clean Mo(110) surface, reaction Hf(NMe2)4 → C8H23HfN4* + H* (by C-H scission; Hf(NMe2)4 = tetrakis(dimethylamido)hafnium) at a full inhibitor layer of aniline (bound by aniline → C6H6N* + ½ H2; 2.6 per nm²), less one molecule per cell,, 1.54 nm² supercell
functional: r²SCAN+rVV10
Bader charge on the reacting C atom in the transition state: 0.20 e
Bader charge on the reacting H atom in the transition state: -0.24 e

hydrogenated amorphous silicon carbonitride (SiCN:H) with 39% H (modelled as Si36N22C28H54), reaction Si-CH3 + HCl → Si-Cl + CH4 of one molecule with one Si-CH3 bond, mean over 3 typical bonds
functional: rev-vdW-DF2 on r²SCAN+rVV10 geometries
remark: the same calculation in r2SCAN+rVV10 missed its lab check on reaction energies; the glass is a bond-switching model; many such bonds gave no path
energy of reaction (referenced to the free gas and pristine glass, with the byproduct desorbed to the gas phase, negative when favorable): -1.23 eV

a-HfO2 with a surface OH coverage of 6.7 per nm², inhibitor layer of benzenethiol (bound by PhSH + OH* → C6H5S* + H2O), 1.19 nm² supercell
functional: HSE06-D3(BJ)//r²SCAN+rVV10
remark: r2SCAN+rVV10 missed its lab check on layers' densities and losses; one patch of a glass that a learned potential made
reaction energy per added molecule from 0 to 0.8 per nm²: -0.56 eV
reaction energy per added molecule from 0.8 to 1.7 per nm²: -0.46 eV
reaction energy per added molecule from 1.7 to 2.5 per nm²: -0.40 eV
reaction energy per added molecule from 2.5 to 3.3 per nm²: -0.28 eV

Cu in Fm-3m, Al-B pair (Al on Cu's site and interstitial B), 108-site supercell
functional: PBEsol on rescaled r²SCAN geometries
remark: not checked against measurements; the lone B has another site of nearly the same energy; may not be converged with the k-mesh
maximum binding energy among the configurations examined (attraction positive): 0.002 eV

Σ5 (430)/(100)[001] asymmetric tilt grain boundary in diamond-cubic Si
functional: DFT (PBEsol)
remark: from thin grains and few k-points, so it can be tenths of an eV off
topmost occupied level with respect to the bulk VBM: -0.07 eV
energy of the lowest empty state relative to the bulk conduction-band edge: 0.08 eV

SiClI2_ad → SiClI_ad + I_ad on PtSi (011) (Si-terminated, axes b < a < c)
functional: r²SCAN+rVV10//rev-vdW-DF2
remark: the same calculation in rev-vdW-DF2 missed its lab check; a bond is so stretched that an adsorbate may be little more than its pieces; further bonds break past the saddle
energy barrier for the surface reaction from the adsorbed initial state: 0.05 eV

α-Al2O3 (0001) (hydroxylated, bridging OH: 15.3 nm⁻²), O atom (in C6H17HfN2O; bonded to H and Hf; accepting an H bond from O) of the adsorbed product of the step O-Hf(NEtMe)3* + H2O → O-Hf(NEtMe)2(OH)* + HNEtMe (earlier: Hf(NEtMe)4 binds at O-H and loses NEtMe as HNEtMe), coverage 0.73 × 10¹⁴ cm⁻²
functional: HSE06 ΔSCF on r²SCAN+rVV10 geometries
remark: its lab check passed, but had no case like this; the product may have lower forms
O 1s XPS peak position on a binding-energy scale zeroed at the adsorbate-free surface's vacuum level and calibrated with one measured line: 535.07 eV
ΔBE(O 1s) vs. the substrate peak: 0.92 eV

C2H4 adsorbed on Si/Ti-terminated C54-TiSi2(131) (axes a < b < c)
functional: detailed balance with unit sticking on optB88-vdW//rev-vdW-DF2
remark: the same calculation in rev-vdW-DF2 missed its lab check on binding energies
log10 of the desorption rate constant in s⁻¹ at 200 °C: 4.0
log10 of the desorption rate constant in s⁻¹ at 300 °C: 6.3
log10 of the desorption rate constant in s⁻¹ at 400 °C: 7.9

gas-phase abstraction Ru(PhEt)(chd) + OH → Ru(cyclo[C(CHCH3)CHCHCHCHCH])(chd) + H2O, PhEt: ethylbenzene, chd: 1,3-cyclohexadiene
functional: PBE0-D3(BJ)//ωB97X-D3(BJ)
remark: the same calculation in ωB97M-V missed its lab check on activation energies
activation enthalpy ΔH‡ at 298 K for the doublet pathway from isolated reactants: -66.2 kJ mol⁻¹

dimer-reconstructed Ge(100)-(2×1) surface with each dimer atom capped by one Cl, etch step (*Ge)GeCl3 + H(g) → *Ge• + GeHCl3(g) (H• breaking the last Ge-Ge back bond; once the site has reacted with 2 Cl2), 1.28 nm² surface cell
functional: r²SCAN+rVV10
remark: includes the strain of a crowded layer
ZPVE correction to the activation barrier from the adsorbed state: 0.02 eV
ZPE correction to the transition-state energy (vs. separated reactants): 0.05 eV
ΔZPE_ads (before reaction): 0.03 eV
reaction ZPE change, ΔZPE_rxn (separated products minus separated reactants): 0.20 eV

the gas-phase ion-pair formation e⁻ + Zn(CH2SiMe3)Cl → Zn(CH2SiMe3)⁺ + Cl⁻ + e⁻
functional: ωB97M-V//ωB97X-D3(BJ)
remark: not checked against measurements
0 K thermochemical threshold energy: 8.01 eV

SOCl2 adsorbed on α-cristobalite SiO2(101) with 2.4 OSiMe3 and 2.4 OH per nm², coverage 0.61 per nm², intact
functional: ωB97M-V//r²SCAN+rVV10
remark: not checked against measurements; distant slab atoms move, so it may depend on the cell's size; one of several forms of this termination; at best metastable, as a reacted form is lower in r2SCAN+rVV10
adsorbate binding energy E_b (more negative = stronger binding): -0.59 eV

amorphous-phase In2O3, H on metal at interstitial H (charge -1)
functional: LAK on r²SCAN geometries
remark: such values missed their lab check, which had only other elements; a learned potential made the glass; some sites include a lasting rearrangement of the glass; most sites probably have a lower form
mean magnitude of the ²H quadrupolar coupling constant C_Q over 16 sites: 0.054 MHz
unsigned quadrupolar coupling C_Q of the ²H nucleus, lowest value among 16 sites: 0.026 MHz
²H nuclear quadrupole coupling constant C_Q (absolute value, maximum over 16 sites): 0.087 MHz
1σ spread in the magnitude of C_Q(²H) across 16 sites: 0.018 MHz

Mg-doped, O-deficient tetragonal Hf0.5Zr0.5O2 (P42/nmc) with Mg on 3.12% of cation sites and compensating vacancies on 1.56% of O sites, in-plane cell vectors of the polar phase's (001) plane scaled by -1% biaxial strain, own orientation of lowest energy, one special quasi-random Zr16Hf15MgO63 cell
functional: DFT (LDA)
remark: the same calculation in r2SCAN+rVV10 missed its lab check
mean static k value at fixed strain: 43.0
out-of-plane static dielectric constant (constant strain, c axis in plane): 56.9
lowest principal low-frequency permittivity at constant strain, electronic plus ionic: 19.8
intermediate principal static κ at fixed strain: 51.5
largest principal low-frequency dielectric constant, clamped (fixed strain): 57.7

nitrogen substituting for oxygen in amorphous InGaZnO4, Fermi level at E_c, reference states 1/2 N2 and 1/2 O2, first shell of the O site before defect formation: Zn 1.97 Å, Ga 2.01 Å, In 2.11 Å, In 2.54 Å
functional: DD-PBE0
remark: a learned potential made the glass; not checked against measurements, and a related check on crystals missed; one site in one model
E_f (q = +1): 6.22 eV
E_f (q = -1): 3.71 eV

Ag4/Ir(111), no chemical reaction with the support
functional: DFT (PBEsol)
remark: the same calculation in r2SCAN+rVV10 missed its lab check
energy of the heaped or upright form less the flat-lying form: 0.60 eV

Ir on Ta's site in amorphous Ta4N5, mean over sites
functional: RPBE on r²SCAN geometries
remark: not checked against measurements; a learned potential made the glass; sites were chosen for an easy hop of the host's atom
migration barrier into a neighboring Ta vacancy: 1.08 eV

cleavage of the Si–O bond in Si(OH)3-OH by aqueous H2F3⁻, 3 additional explicit H₂O, etchant at 1 mol L⁻¹, associative reaction path
functional: ωB97M-V/SMD//B3LYP-D4
remark: this method missed its lab check
activation free energy at 25 °C (largest rise from the reactants or any earlier minimum): 45.7 kJ mol⁻¹
common logarithm of the transition-state theory (TST) rate per bond per second in 1 molar etchant at 25 °C: 4.8
Eyring log(k_2/M⁻¹ s⁻¹) per bond at 25 °C and infinite dilution: 4.8

an isolated pair of neutral C and Ar atoms, lowest electronic state found, classical scattering by the repulsive part of the potential, by centre-of-mass energy
functional: scalar-relativistic r²SCAN
remark: not checked against measurements
momentum transfer cross-section σ_mt at a collision energy of 100 eV: 2.07 Å²
momentum transfer cross-section σ_mt at a collision energy of 300 eV: 1.11 Å²
momentum transfer cross-section σ_mt at a collision energy of 1000 eV: 0.439 Å²
momentum transfer cross-section σ_mt at a collision energy of 3000 eV: 0.168 Å²

the Σ5 (210)[001] symmetric tilt grain boundary in fcc Au
functional: LAK + Landauer transport
remark: the same calculation in r2SCAN missed its lab check
resistance-area product: 0.240 fΩ m²
1 − T̄ (T̄ = mean electron transmission probability): 17.7 %
ballistic Landauer conductance per unit area: 0.7363 ×10¹⁵ S/m²

wurtzite AlN co-doped with Mg (8.33% of cation sites) and Si (8.33% of cation sites), (0001) film, ε_xx = ε_yy = -1%, single SQS cell (Al40Mg4Si4N48), single ferroelectric domain
functional: r²SCAN+rVV10
remark: this method missed its lab check
d33,eff of a clamped film along the film normal: 3.34 pm/V

gaseous Nb(O)H, name: hydridooxoniobium
functional: ωB97M-V//ωB97X-D3(BJ)
remark: not checked against measurements
IE_v: 7.62 eV
adiabatic ionisation energy: 7.54 eV

SiH3Cl adsorbed on Si-terminated NbSi2(10-12)
functional: optB88-vdW//rev-vdW-DF2
remark: the same calculation in rev-vdW-DF2 missed its lab check; some starts fell apart, so it may be short-lived
adsorption energy ΔE_ads (exothermic negative): -0.84 eV
ΔE_form with SiH4, HCl and H2 gases as the energy reference: -1.63 eV

TiN(001)/m-HfO2(010)/TiN(001) stack with 7.5 extra O atoms per nm², Hf atom (bonded to 7 O at 2.01 to 2.23 Å; 3.4 Å from the defect's centre; 3.7 Å into the monoclinic HfO2(010) from the electrode's outer plane) at La on Hf's site (3.0 Å into the monoclinic HfO2(010) from the electrode's outer plane) in a stack
functional: LAK ΔSCF on r²SCAN geometries
remark: atoms' shifts narrowly missed their lab check; one small model of the interface; includes a wider rearrangement of the stack; the shift's zero is unsure by a few tenths of an eV; the frozen core made Hf's shifts 21% too large in test molecules
Hf 4f XPS chemical shift relative to the average binding energy 3–5.5 Å from the metal electrode in defect-free monoclinic HfO2(010): -0.83 eV

C at the Se site of monolayer SnSe in its puckered, phosphorene-type phase (free-standing)
functional: r²SCAN+rVV10
remark: depends on the cell's size; one charge is never the lowest in HSE06 (negative U); such values missed their lab check
charge-state transition level (0/1+) referenced to the VBM: -0.15 eV
charge-state transition level (0/1+) under the CBM: 1.53 eV
defect level ε(+1/0) with respect to the vacuum level: -4.80 eV

amorphous InGaZnO_x (In/Ga/Zn molar ratio 1/2/1), O vacancy (charge +1; the missing O was bonded to 2 In, 1 Ga and 1 Zn; nearest metals Zn at 2.1 Å, In at 2.2 Å, In at 2.3 Å, Ga at 2.5 Å and In at 3.3 Å)
functional: LAK on r²SCAN geometries
remark: not checked against measurements; a learned potential made the glass; this form is never the stable one in HSE06
RMS field spread σ_B of the whole In, Ga and H EPR hyperfine pattern about its center of gravity: 145.8 mT
second-moment width √M_2 of the full In, Ga and H ESR hyperfine envelope omitting the nucleus with the largest share of M_2: 28.8 mT
fractional spin participation ratio in a supercell of approximately 170 atoms: 0.072

clean W(110) surface, I atom (bonded to 3 W of the surface) of reacted EtI (split into C2H5 (on W) and I (on W)), coverage 0.88 × 10¹⁴ cm⁻²
functional: r²SCAN on r²SCAN+rVV10 geometries
remark: other products may be lower
net Bader charge of the iodine atom in the ground state: -0.43 e
Bader atomic charge q(I) in the core-hole final state, hole charge counted: -0.09 e
screening electrons gained by the adsorbate with the core hole (Bader count, which overstates charge transfer): 0.67

Al(CH3CH(CH2)CH3)2Br adsorbed on Al-terminated γ-TiAl(110)
functional: rev-vdW-DF2
remark: some starts fell apart, so it may be short-lived
max. C-C bond length (adsorbate): 1.55 angstrom

corundum-type Ga2O3, substitutional Ni impurity at the Ga site, atoms exchanged with reservoirs of the pure elements
functional: r²SCAN with HSE06 band edges
remark: not checked against measurements
formation energy (E_F = E_g/2): 2.96 eV
preferred defect charge q with the electron chemical potential at mid-gap: -1 e

the reaction CH3CHCH2* → CH2CHCH2* + H* on Si-terminated IrSi(011) (axes b < a < c)
functional: harmonic transition-state theory on rev-vdW-DF2
remark: this method missed its lab check on barriers
log10 of the forward rate constant in s⁻¹ at 200 °C: 7.5
log10 of the forward rate constant in s⁻¹ at 300 °C: 8.6
log10 of the forward rate constant in s⁻¹ at 400 °C: 9.3
log10 of the backward rate constant in site⁻¹ s⁻¹ at 300 °C and unit coverages: 6.5
log10 γ at 300 °C, γ = reaction probability per gas-surface collision: -0.2

wurtzite GaN with Mg on 2.08% of the cation sites and O on 2.08% of the anion sites, stress-free, Ga47MgN47O SQS supercell, one configuration, monodomain
functional: DFT (PBEsol)
remark: not checked against measurements
piezoelectric stress coefficient e33: 0.77 C/m2
piezoelectric stress coefficient e31: -0.44 C/m2
piezoelectric stress coefficient e15: -0.30 C/m2
thin-film piezoelectric stress constant e31,f (clamped): -0.63 C/m2

cubic AlP, substitutional B impurity at the Al site, optimal growth conditions for doping, B at -0.26 eV and Al at -0.79 eV on a chemical-potential scale where the pure elements are 0
functional: r²SCAN with HSE06 band edges
remark: the defect may not keep this charge in a larger cell; not checked against measurements
formation energy in the -1 charge state with the Fermi level at the valence band maximum: 4.40 eV